Calculated properties

Pb2MgSSe2 (I4mm) was studied in PBEsol (remark: doubtful), where its mean electron effective mass equals 0.22 m_e.
CaPdO3 (P63/mmc) (at 8 gigapascals) was studied in LDA, where its mean electron effective mass equals 0.79 m_e.
ZnNbVO6 (Cm) (uniaxially strained by +1% along [100]) was studied in r2SCAN (remark: doubtful), where its mean electron effective mass equals 2.41 m_e.
Within TASK, Cs4TaNb3N8 (P-4) is found to have a mean electron effective mass of 0.42 m_e.
Within HLE17, Mg2ZrGeO6 (R3) is found to have a mean electron effective mass of 1.15 m_e.
SrMn2O8 (P-3m1) was studied in r²SCAN+D3(BJ), where its mean electron effective mass equals 1.75 m_e.
Mg3BN3 (P4/mmm) was studied in r2SCAN, where its mean electron effective mass equals 0.30 m_e.
Sr4TiGeO8 (Cmmm) was studied in r2SCAN (remark: doubtful), where its mean electron effective mass equals 1.76 m_e.
Within TASK, InPO4 (P6222) is found to have a mean electron effective mass of 0.55 m_e.
BaAu2SiS3Se (C2) (C2-ordered, unlike-pair fraction 50%) was studied in BEEF-vdW, where its mean electron effective mass equals 0.33 m_e.
Within r2SCAN, Cu2ZnBr2I2 (P1) is found to have a mean electron effective mass of 0.26 m_e.
Within HSE06, C6H8Cl2N2Ni (P2/c) is found to have a mean electron effective mass of 2.07 m_e.
Within r²SCAN+rVV10, NiPS3 (C2/m) (remark: doubtful) is found to have a mean electron effective mass of 1.76 m_e.
In2AlN3 (P3m1) (+1% uniaxial strain along [0001]) was studied in PBEsol (remark: doubtful: the gap is so narrow that the bands may be inverted), where its mean electron effective mass equals 0.06 m_e.
wolframite InTaO4 (P2/c) was studied in PBEsol, where its mean electron effective mass equals 1.02 m_e.
K4ThO4 (C2/m) was studied in HSE06, where its mean electron effective mass equals 0.74 m_e.
In3Y4BN8 (P3m1) was studied in PBEsol (remark: doubtful: the gap is so narrow that the bands may be inverted), where its mean electron effective mass equals 0.12 m_e.
Within r²SCAN+rVV10, Sn3O4 (P21/c) (uniaxially strained by +1.5% along [001]) is found to have a mean electron effective mass of 0.54 m_e.
PbZnTe2 (R3m) ((0001) plane strained biaxially by +1%) was studied in rSCAN, where its mean electron effective mass equals 0.18 m_e.
Within r²SCAN+D3(BJ), C4H5N3O2 (P1) (ε = +3% along [100], all other strain components zero) (remark: doubtful) is found to have a mean electron effective mass of 2.78 m_e.
Cs2LaYO4 (P2/m) was studied in PBEsol, where its mean electron effective mass equals 0.49 m_e.
Within rVV10, C10H8N2S2 (P21/c) (at 1 gigapascals) is found to have a mean electron effective mass of 1.38 m_e.
Within PBEsol, KOsAlH6 (P312) is found to have a mean electron effective mass of 0.89 m_e.
Within vdW-DF3-opt1, face-centered cubic Ar is found to have a mean electron effective mass of 0.54 m_e. Measurements on it find an electron mass of 0.45 m_e (solid, from Wannier series of CH3I impurity, impurity exciton spectra).
Within TASK, PtS2Cl6 (P-1) (remark: doubtful) is found to have a mean electron effective mass of 0.93 m_e.
Within PBEsol, Ba2LaTaO6 (P21/c) (shear strain of +6.75% between the [001] and [010] directions) is found to have a mean electron effective mass of 0.81 m_e.
Within PBEsol, Sr2OTe (P4/nmm) (at 6 GPa) is found to have a mean electron effective mass of 0.31 m_e.
GaAl5P5As (P3m1) ((0001) plane strained biaxially by -1.2%) was studied in MS2, where its mean electron effective mass equals 0.33 m_e.
C2H6O6 (P21/c) (at 1.5 gigapascals) was studied in r²SCAN+D3(BJ), where its mean electron effective mass equals 3.80 m_e.
HfSiO4 (I41/amd) (ε = +1% along [001], all other strain components zero) was studied in AM05 (remark: doubtful), where its mean electron effective mass equals 3.03 m_e.
Lu2ScAlO6 (C2/m) was studied in vdW-DF2, where its mean electron effective mass equals 0.55 m_e.
Within r2SCAN, Sr3Hf2Se7 (I4/mmm) is found to have a mean electron effective mass of 0.23 m_e.